{"formula": "wurtzite gallium mononitride", "case": "Mn_{Ga}-P_{N} associate, charge +2, spin 1, about C3v symmetry, nucleus: Ga with 4 N at 1.93 to 1.95 Å, 5.77 Å from the atom with the most spin, mean of 6 alike", "xc": "HSE06", "remark": "the isotropic part lacks core polarization", "isotropic hyperfine parameter a(⁶⁹Ga) [MHz]": 1.95, "anisotropic part (A∥ − a_iso)/2 of the ⁶⁹Ga hyperfine interaction [MHz]": 0.13}